- Ni5Sn7 (I4mm): DFT (r2SCAN) colour CIELAB (L*) 78, colour CIELAB (a*) 1, colour CIELAB (b*) 4, colour CIELAB (C*) 4
- Zn<sub>2</sub>Mg<sub>5</sub> (No. 15): DFT (r2SCAN) colour CIELAB (L*) 93, colour CIELAB (a*) 0.00, colour CIELAB (b*) 0.00, colour CIELAB (C*) 0.00
- ordered Mg<sub>0.5</sub>Zn<sub>0.5</sub>Ni<sub>3</sub>N (No. 225): DFT (r2SCAN) colour CIELAB (L*) 66, colour CIELAB (a*) 12, colour CIELAB (b*) -7, colour CIELAB (C*) 14
- Sr2CaSn8 (C2/m): DFT (r2SCAN) colour CIELAB (L*) 81, colour CIELAB (a*) 0.00, colour CIELAB (b*) -2, colour CIELAB (C*) 2